DFT results

Calculations on an O vacancy with 2 N in place of 2 O beside it near the interface of amorphous HfO2 on amorphous InGa3Zn2O8 (0.7 Å into the amorphous InGa3Zn2O8 from interface 1) with TASK (remark: one site in one model; a metastable level in HSE06; the glass itself may hold the carrier; the same calculation in HSE06 missed its lab check) yield a (-1/-2) charge transition level above the VBM of amorphous InGa$_3$Zn$_2$O$_8$ of 1.91 eV.
Calculations on oxygen vacancy near the a-Al$_2$O$_3$/a-InGa$_3$Zn$_2$O$_8$ interface (1.1 Å into the amorphous InGa3Zn2O8 from interface 1, at a site bonded to 2 Ga + 1 In) with HSE06 (remark: one site in one model; one charge is only metastable; the glass itself may hold the carrier; a lower structure may be missing; this method missed its lab check) yield a (+2/0) charge transition level above the VBM of amorphous InGa$_3$Zn$_2$O$_8$ of 3.54 eV, a trap level (+2/0) below E$_C$ of a-InGa$_3$Zn$_2$O$_8$ of -0.68 eV, a (+2/0) charge transition level above the VBM of amorphous Al$_2$O$_3$ of 3.28 eV and a trap level (+2/0) below E$_C$ of a-Al$_2$O$_3$ of 2.15 eV.